Calculated properties

| Formula | System | Method | Remark | Transition level above valence band of 4H-SiC (-1/-2) [eV] | Transition level above valence band of 4H-SiC (-2/-3) [eV] |
|---|---|---|---|---|---|
| Si vacancy (V_Si) near the SiO2/4H-SiC(1-100) interface | 3.7 Å into the 4H-SiC from interface 1, at a site bonded to 4 C | HISS | one site in one model; the same calculation in HSE06 missed its lab check | 2.74 | 3.27 |